DFT results

Calculations on a Zn atom (bonded to 4 O; 3.89 Å from the defect) at an O vacancy (charge 0; the missing O was bonded to 1 Ga and 3 Zn; nearest metals Zn at 1.4 Å, Ga at 1.7 Å, Zn at 2.5 Å, Zn at 2.7 Å and Zn at 2.8 Å) in amorphous Ga-Zn oxide (Ga:Zn = 1:2) with r2SCAN meta-GGA (remark: not checked against measurements; a learned potential made the glass; with the core hole its sign may differ) yield an initial-state Zn 1s binding energy relative to the average for zinc in the defect-free film of 0.47 eV and a Zn 1s binding energy shift in the initial-state approximation, relative to the same atom without the defect of -0.07 eV. Calculations on a Zn atom (bonded to 3 O and 1 H; to 4 O without the defect; 1.89 Å from the defect) at an O vacancy with one H 3.4 Å away (charge -1; as H on metal; the missing O was bonded to 1 Ga and 3 Zn; the metals nearest to the vacant site are Zn at 1.5 Å, Ga at 1.6 Å, Zn at 2.8 Å, Zn at 3.3 Å and Zn at 3.4 Å) in non-crystalline In–Ga–Zn oxide with [In]:[Ga]:[Zn] = 1:1:2 with r2SCAN meta-GGA (remark: not checked against measurements; a learned potential made the glass; metals trap two of the electrons, and in HSE06 such forms are almost never as stable as charge +1; without the cell's charged background, about 0.2 eV higher per unit of positive charge; with the core hole its sign may differ) yield an initial-state Zn 1s binding energy relative to the average for zinc in the defect-free film of 0.91 eV and a Zn 1s binding energy shift in the initial-state approximation, relative to the same atom without the defect of 1.06 eV. With r2SCAN meta-GGA, we obtain for a Zn atom (bonded to 4 O; 2.64 Å from the defect) at interstitial H (charge -1; as a hydroxyl; nearest metals Zn at 2.4 Å, Zn at 2.5 Å, Zn at 2.6 Å, Zn at 2.8 Å and In at 3.3 Å) in indium zinc oxide (amorphous, 1 In per 1 Zn) (remark: not checked against measurements; a learned potential made the glass; it may ionize in a larger cell; metals trap two of the electrons, and in HSE06 such forms are almost never as stable as charge +1; without the cell's charged background, about 0.2 eV higher per unit of positive charge; with the core hole its sign may differ) an initial-state Zn 1s binding energy relative to the average for zinc in the defect-free film of 0.20 eV and a Zn 1s binding energy shift in the initial-state approximation, relative to the same atom without the defect of 0.15 eV. Calculations on a Zn atom (bonded to 4 O; 3.62 Å from the defect) at interstitial H (charge -1; as H on metal; nearest metals Ga at 1.7 Å, In at 1.9 Å, In at 2.3 Å, Zn at 3.2 Å and Ga at 3.5 Å) in non-crystalline In–Ga–Zn oxide with [In]:[Ga]:[Zn] = 3:1:2 with r2SCAN meta-GGA (remark: not checked against measurements; a learned potential made the glass; usually not the lowest form at this charge; without the cell's charged background, about 0.2 eV higher per unit of positive charge; with the core hole its sign may differ) yield an initial-state Zn 1s binding energy relative to the average for zinc in the defect-free film of -0.56 eV and a Zn 1s binding energy shift in the initial-state approximation, relative to the same atom without the defect of -0.17 eV. Calculations on a Zn atom (bonded to 4 O; 3.68 Å from the defect) at interstitial H (charge -1; as H on metal; nearest metals Zn at 1.7 Å, In at 1.9 Å, Zn at 2.6 Å, In at 3.2 Å and In at 3.3 Å) in amorphous In-Ga-Zn oxide (In:Ga:Zn = 5:1:3) with r2SCAN meta-GGA (remark: not checked against measurements; a learned potential made the glass; usually not the lowest form at this charge; includes a lasting rearrangement of the glass; without the cell's charged background, about 0.2 eV higher per unit of positive charge; with the core hole its sign may differ) yield an initial-state Zn 1s binding energy relative to the average for zinc in the defect-free film of -0.17 eV and a Zn 1s binding energy shift in the initial-state approximation, relative to the same atom without the defect of -0.34 eV. With r2SCAN meta-GGA, we obtain for a Zn atom (bonded to 4 O; 3.78 Å from the defect) at an O vacancy holding two H (charge 0; as two H on metals; the missing O was bonded to 1 In, 1 Ga and 2 Zn; nearest metals Ga at 1.8 Å, Zn at 2.1 Å, In at 2.4 Å, Zn at 2.6 Å and Ga at 3.3 Å) in amorphous In-Ga-Zn oxide (In:Ga:Zn = 1:1:4) (remark: not checked against measurements; a learned potential made the glass; with the core hole its sign may differ) an initial-state Zn 1s binding energy relative to the average for zinc in the defect-free film of 0.20 eV and a Zn 1s binding energy shift in the initial-state approximation, relative to the same atom without the defect of -0.01 eV. With r2SCAN meta-GGA, we obtain for a Zn atom (bonded to 4 O; 1.88 Å from the defect) at an O vacancy (charge +2; the missing O was bonded to 1 In and 3 Zn; nearest metals Zn at 1.9 Å, Zn at 2.3 Å, Zn at 2.4 Å, In at 2.5 Å and In at 3.3 Å) in indium zinc oxide (amorphous, 2 In per 1 Zn) (remark: not checked against measurements; a learned potential made the glass; without the cell's charged background, about 0.2 eV higher per unit of positive charge; with the core hole its sign may differ) an initial-state Zn 1s binding energy relative to the average for zinc in the defect-free film of 0.40 eV and a Zn 1s binding energy shift in the initial-state approximation, relative to the same atom without the defect of 0.26 eV. Calculations on a Zn atom (bonded to 5 O; 2.54 Å from the defect) at an O vacancy (charge 0; the missing O was bonded to 3 Ga and 1 Zn; nearest metals Ga at 1.4 Å, Ga at 1.8 Å, Ga at 2.4 Å, Zn at 2.5 Å and Ga at 3.7 Å) in amorphous In-Ga-Zn oxide (In:Ga:Zn = 1:4:1) with r2SCAN meta-GGA (remark: not checked against measurements; a learned potential made the glass; with the core hole its sign may differ) yield an initial-state Zn 1s binding energy relative to the average for zinc in the defect-free film of 0.46 eV and a Zn 1s binding energy shift in the initial-state approximation, relative to the same atom without the defect of 0.15 eV. Calculations on a Zn atom (bonded to 4 O; 3.27 Å from the defect) at an O vacancy with one H 3.7 Å away (charge -1; as H on metal; the missing O was bonded to 1 Ga and 3 Zn; the metals nearest to the vacant site are Ga at 1.3 Å, Ga at 1.7 Å, Zn at 2.3 Å, Zn at 3.3 Å and Zn at 3.4 Å) in amorphous In-Ga-Zn oxide (In:Ga:Zn = 1:3:6) with r2SCAN meta-GGA (remark: not checked against measurements; a learned potential made the glass; metals trap two of the electrons, and in HSE06 such forms are almost never as stable as charge +1; without the cell's charged background, about 0.2 eV higher per unit of positive charge; with the core hole its sign may differ) yield an initial-state Zn 1s binding energy relative to the average for zinc in the defect-free film of 0.36 eV and a Zn 1s binding energy shift in the initial-state approximation, relative to the same atom without the defect of -0.34 eV. Calculations on a Zn atom (bonded to 4 O; 2.70 Å from the defect) at an O vacancy holding two H (charge +2; as one H on metal and a hydroxyl; the missing O was bonded to 2 Ga and 1 Zn; nearest metals Zn at 1.7 Å, Ga at 1.8 Å, Ga at 3.1 Å, Ga at 3.3 Å and Ga at 3.3 Å) in gallium zinc oxide (amorphous, 2 Ga per 1 Zn) with r2SCAN meta-GGA (remark: not checked against measurements; a learned potential made the glass; includes a lasting rearrangement of the glass; without the cell's charged background, about 0.2 eV higher per unit of positive charge; with the core hole its sign may differ) yield an initial-state Zn 1s binding energy relative to the average for zinc in the defect-free film of 0.41 eV and a Zn 1s binding energy shift in the initial-state approximation, relative to the same atom without the defect of 0.10 eV. Calculations on a Zn atom (bonded to 6 O; to 5 O without the defect; 3.01 Å from the defect) at interstitial H (charge -1; as a hydroxyl; nearest metals Zn at 2.4 Å, Zn at 2.6 Å, Ga at 2.7 Å, In at 2.7 Å and In at 3.0 Å) in amorphous In-Ga-Zn oxide (In:Ga:Zn = 3:2:1) with r2SCAN meta-GGA (remark: not checked against measurements; a learned potential made the glass; metals trap two of the electrons, and in HSE06 such forms are almost never as stable as charge +1; includes a lasting rearrangement of the glass; without the cell's charged background, about 0.2 eV higher per unit of positive charge; with the core hole its sign may differ) yield an initial-state Zn 1s binding energy relative to the average for zinc in the defect-free film of -0.27 eV and a Zn 1s binding energy shift in the initial-state approximation, relative to the same atom without the defect of -0.04 eV. With r2SCAN meta-GGA, we obtain for a Zn atom (bonded to 3 O; to 4 O without the defect; 4.00 Å from the defect) at an O vacancy holding one H (charge +1; as H on metal; the missing O was bonded to 1 In and 3 Zn; nearest metals In at 1.8 Å, Zn at 2.1 Å, Zn at 2.2 Å, Zn at 2.2 Å and In at 3.3 Å) in indium zinc oxide (amorphous, 1 In per 3 Zn) (remark: not checked against measurements; a learned potential made the glass; without the cell's charged background, about 0.2 eV higher per unit of positive charge; with the core hole its sign may differ) an initial-state Zn 1s binding energy relative to the average for zinc in the defect-free film of 0.75 eV and a Zn 1s binding energy shift in the initial-state approximation, relative to the same atom without the defect of 0.01 eV. Calculations on a Zn atom (bonded to 4 O; 2.44 Å from the defect) at an O vacancy holding two H (charge +2; as one H on metal and a hydroxyl; the missing O was bonded to 4 Zn; nearest metals Zn at 1.9 Å, Zn at 2.0 Å, Zn at 2.2 Å, Zn at 2.4 Å and Zn at 2.7 Å) in amorphous In-Zn oxide (In:Zn = 1:5) with r2SCAN meta-GGA (remark: not checked against measurements; a learned potential made the glass; without the cell's charged background, about 0.2 eV higher per unit of positive charge; with the core hole its sign may differ) yield an initial-state Zn 1s binding energy relative to the average for zinc in the defect-free film of 0.39 eV and a Zn 1s binding energy shift in the initial-state approximation, relative to the same atom without the defect of 0.42 eV. Calculations on a Zn atom (bonded to 4 O; 3.36 Å from the defect) at an O vacancy holding one H (charge -1; as H on metal; the missing O was bonded to 1 Ga and 2 Zn; nearest metals Zn at 1.6 Å, Ga at 1.6 Å, Zn at 2.6 Å, Zn at 2.7 Å and Zn at 3.4 Å) in non-crystalline In–Ga–Zn oxide with [In]:[Ga]:[Zn] = 2:1:1 with r2SCAN meta-GGA (remark: not checked against measurements; a learned potential made the glass; it may ionize in a larger cell; metals trap two of the electrons, and in HSE06 such forms are almost never as stable as charge +1; without the cell's charged background, about 0.2 eV higher per unit of positive charge; with the core hole its sign may differ) yield an initial-state Zn 1s binding energy relative to the average for zinc in the defect-free film of -0.41 eV and a Zn 1s binding energy shift in the initial-state approximation, relative to the same atom without the defect of -0.05 eV. With r2SCAN meta-GGA, we obtain for a Zn atom (bonded to 5 O; 2.84 Å from the defect) at interstitial H (charge -1; as a hydroxyl; nearest metals Zn at 2.4 Å, Zn at 2.4 Å, Zn at 2.4 Å, Ga at 2.6 Å and In at 2.7 Å) in amorphous In-Ga-Zn oxide (In:Ga:Zn = 5:1:6) (remark: not checked against measurements; a learned potential made the glass; it may ionize in a larger cell; metals trap two of the electrons, and in HSE06 such forms are almost never as stable as charge +1; includes a lasting rearrangement of the glass; without the cell's charged background, about 0.2 eV higher per unit of positive charge; with the core hole its sign may differ) an initial-state Zn 1s binding energy relative to the average for zinc in the defect-free film of 0.28 eV and a Zn 1s binding energy shift in the initial-state approximation, relative to the same atom without the defect of 0.25 eV. Calculations on a Zn atom (bonded to 5 O; to 4 O without the defect; 2.72 Å from the defect) at interstitial H (charge -1; as a hydroxyl; nearest metals Zn at 2.4 Å, In at 2.5 Å, Zn at 2.6 Å, In at 2.7 Å and Zn at 2.7 Å) in amorphous In-Zn oxide (In:Zn = 1:2) with r2SCAN meta-GGA (remark: not checked against measurements; a learned potential made the glass; it may ionize in a larger cell; metals trap two of the electrons, and in HSE06 such forms are almost never as stable as charge +1; without the cell's charged background, about 0.2 eV higher per unit of positive charge; with the core hole its sign may differ) yield an initial-state Zn 1s binding energy relative to the average for zinc in the defect-free film of 0.16 eV and a Zn 1s binding energy shift in the initial-state approximation, relative to the same atom without the defect of 0.21 eV. With r2SCAN meta-GGA, we obtain for a Zn atom (bonded to 4 O; 3.25 Å from the defect) at an O vacancy with one H 2.3 Å away (charge -1; as H on metal; the missing O was bonded to 2 In and 1 Zn; the metals nearest to the vacant site are In at 1.6 Å, In at 1.8 Å, Zn at 2.3 Å, Zn at 2.8 Å and Zn at 3.3 Å) in non-crystalline In–Ga–Zn oxide with [In]:[Ga]:[Zn] = 2:1:2 (remark: not checked against measurements; a learned potential made the glass; metals trap two of the electrons, and in HSE06 such forms are almost never as stable as charge +1; without the cell's charged background, about 0.2 eV higher per unit of positive charge; with the core hole its sign may differ) an initial-state Zn 1s binding energy relative to the average for zinc in the defect-free film of 0.29 eV and a Zn 1s binding energy shift in the initial-state approximation, relative to the same atom without the defect of 0.14 eV. Calculations on a Zn atom (bonded to 4 O; 3.31 Å from the defect) at an O vacancy with one H 2.1 Å away (charge -1; as H on metal; the missing O was bonded to 1 Ga and 2 Zn; the metals nearest to the vacant site are Ga at 1.4 Å, Zn at 1.7 Å, Zn at 1.7 Å, Zn at 2.9 Å and Ga at 3.2 Å) in amorphous Ga-Zn oxide (Ga:Zn = 1:5) with r2SCAN meta-GGA (remark: not checked against measurements; a learned potential made the glass; metals trap two of the electrons, and in HSE06 such forms are almost never as stable as charge +1; without the cell's charged background, about 0.2 eV higher per unit of positive charge; with the core hole its sign may differ) yield an initial-state Zn 1s binding energy relative to the average for zinc in the defect-free film of -0.30 eV and a Zn 1s binding energy shift in the initial-state approximation, relative to the same atom without the defect of -0.08 eV. Calculations on a Zn atom (bonded to 4 O; 3.53 Å from the defect) at an O vacancy holding two H (charge 0; as two H on metals; the missing O was bonded to 4 In; nearest metals In at 2.2 Å, In at 2.3 Å, In at 2.4 Å, In at 2.8 Å and Zn at 3.0 Å) in non-crystalline In–Ga–Zn oxide with [In]:[Ga]:[Zn] = 2:1:3 with r2SCAN meta-GGA (remark: not checked against measurements; a learned potential made the glass; with the core hole its sign may differ) yield an initial-state Zn 1s binding energy relative to the average for zinc in the defect-free film of -0.44 eV and a Zn 1s binding energy shift in the initial-state approximation, relative to the same atom without the defect of 0.05 eV. Calculations on a Zn atom (bonded to 3 O; 3.97 Å from the defect) at an O vacancy with one H 4.0 Å away (charge +1; as H on metal; the missing O was bonded to 1 In and 2 Zn; the metals nearest to the vacant site are Zn at 1.8 Å, In at 2.2 Å, Zn at 2.3 Å, In at 2.8 Å and Ga at 3.1 Å) in amorphous phase of InGaZnO4 (270 K/ps quench) with r2SCAN meta-GGA (remark: not checked against measurements; a learned potential made the glass; includes a lasting rearrangement of the glass; without the cell's charged background, about 0.2 eV higher per unit of positive charge; with the core hole its sign may differ) yield an initial-state Zn 1s binding energy relative to the average for zinc in the defect-free film of 0.63 eV and a Zn 1s binding energy shift in the initial-state approximation, relative to the same atom without the defect of -0.18 eV. Calculations on a Zn atom (bonded to 4 O; 3.89 Å from the defect) at an O vacancy (charge +2; the missing O was bonded to 1 In and 2 Ga; nearest metals Ga at 2.0 Å, In at 2.0 Å, Ga at 3.0 Å, Ga at 3.1 Å and Ga at 3.5 Å) in non-crystalline In–Ga–Zn oxide with [In]:[Ga]:[Zn] = 2:3:1 with r2SCAN meta-GGA (remark: not checked against measurements; a learned potential made the glass; without the cell's charged background, about 0.2 eV higher per unit of positive charge; with the core hole its sign may differ) yield an initial-state Zn 1s binding energy relative to the average for zinc in the defect-free film of -0.12 eV and a Zn 1s binding energy shift in the initial-state approximation, relative to the same atom without the defect of -0.05 eV. With r2SCAN meta-GGA, we obtain for a Zn atom (neighbours O at 1.97, 1.97, 2.03 and 2.07 Å; nearest metal Ga at 2.78 Å; 2.9 Å from the defect) at interstitial H (charge +1; as a hydroxyl; nearest metals Ga at 2.5 Å, Ga at 2.5 Å, Zn at 2.9 Å, In at 3.0 Å and In at 3.9 Å) in non-crystalline In–Ga–Zn oxide with [In]:[Ga]:[Zn] = 1:2:1 (remark: not checked against measurements; a learned potential made the glass; without the cell's charged background, about 0.2 eV higher per unit of positive charge; with the core hole its sign may differ) an initial-state Zn 1s binding energy relative to the average for zinc in the defect-free film of 0.54 eV and a Zn 1s binding energy shift in the initial-state approximation, relative to the same atom without the defect of 0.45 eV. With r2SCAN meta-GGA, we obtain for a Zn atom (bonded to 5 O; 3.65 Å from the defect) at interstitial H (charge -1; as H on metal; nearest metals In at 1.9 Å, In at 2.0 Å, Zn at 2.7 Å, In at 2.9 Å and In at 3.5 Å) in indium zinc oxide (amorphous, 5 In per 1 Zn) (remark: not checked against measurements; a learned potential made the glass; usually not the lowest form at this charge; includes a lasting rearrangement of the glass; without the cell's charged background, about 0.2 eV higher per unit of positive charge; with the core hole its sign may differ) an initial-state Zn 1s binding energy relative to the average for zinc in the defect-free film of -0.08 eV and a Zn 1s binding energy shift in the initial-state approximation, relative to the same atom without the defect of -0.12 eV. With r2SCAN meta-GGA, we obtain for a Zn atom (bonded to 4 O; 3.23 Å from the defect) at an O vacancy holding two H (charge +2; as one H on metal and a hydroxyl; the missing O was bonded to 1 Ga and 2 Zn; nearest metals Ga at 1.7 Å, Zn at 2.1 Å, Zn at 2.1 Å, Zn at 2.9 Å and Zn at 3.8 Å) in amorphous Ga-Zn oxide (Ga:Zn = 1:1) (remark: not checked against measurements; a learned potential made the glass; without the cell's charged background, about 0.2 eV higher per unit of positive charge; with the core hole its sign may differ) an initial-state Zn 1s binding energy relative to the average for zinc in the defect-free film of -0.30 eV and a Zn 1s binding energy shift in the initial-state approximation, relative to the same atom without the defect of 0.31 eV.